Simulation summary

Q: What does VASP (rev-vdW-DF2) give for ATO-framework SiO2 at T = 355 K and P = 1.6 bar (20% Xe in Kr)?
A: The selectivity is 14.4.

Task: estimate the VASP (PBE-TS) result for the AlPO4 cancrinite framework at a temperature of 440 K and a pressure of 3 bar (10% SF6 in N2).
Answer: selectivity 432

Task: estimate the VASP (PBE-TS) result for GeO2 in the laumontite (LAU) framework at 1 bar and 194 K (10% Kr in Ar).
Answer: selectivity 21.7